First-principles data

Q: What does r²SCAN+U give for SrPuO2Br (P21/m)?
A: The electrons per atom (filled shells, Br 4p) is 5.5 and the band centre from the valence band top (filled shells, Br 4p) is -4.50 eV.